DFT results

Calculations on LiTl(110) deposited on rhombohedral Ga2O3(0001), fit 3 with r2SCAN+rVV10 (remark: this method failed a lab check: work of separation) yield a work of separation W_sep of 1.91 J m⁻².